DFT results

| crystal | case | functional | remark | result |
|---|---|---|---|---|
| tetragonal (P42/nmc) Hf0.5Zr0.5O2 with Ca on 6.25% of the cation sites and compensating vacancies on 3.12% of the O sites | clamped to the polar phase's (111) plane at -2% biaxial strain, in its own lowest orientation, one quasi-random Hf15Zr15Ca2O62 cell | r²SCAN+rVV10 | the tetragonal cell is distorted, and is tetragonal only on average | mean net Bader charge of Ca 1.60 e; mean net Bader charge of Hf 2.73 e; mean net Bader charge of Zr 2.68 e; mean net Bader charge of O -1.36 e |
| polar orthorhombic (Pca21) Hf0.5Zr0.5O2 with Ca on 3.12% of the cation sites and compensating vacancies on 1.56% of the O sites | (001) film at -1% biaxial strain, one quasi-random Zr16Hf15CaO63 cell | r²SCAN+rVV10 | - | mean net Bader charge of Ca 1.58 e; mean net Bader charge of Hf 2.72 e; mean net Bader charge of Zr 2.69 e; mean net Bader charge of O -1.36 e |
| antipolar Pbca phase of HfO2 with Ca substituted on 3.12% of the cation sites and 1.56% of the O sites vacant for charge compensation | epitaxially strained to the (001) plane of the polar phase at +2% biaxial strain, in its own lowest-energy orientation, single Hf31CaO63 SQS | r²SCAN+rVV10 | - | mean net Bader charge of Ca 1.59 e; mean net Bader charge of Hf 2.73 e; mean net Bader charge of O -1.37 e |
| ZrO2 (polar orthorhombic Pca2₁) doped with Ca on 3.12% of the cation sublattice and charge-balanced by vacancies on 1.56% of O sites | (111) film, in-plane biaxial strain +1%, a single quasi-random Zr31CaO63 configuration | r²SCAN+rVV10 | - | mean net Bader charge of Ca 1.58 e; mean net Bader charge of Zr 2.69 e; mean net Bader charge of O -1.35 e |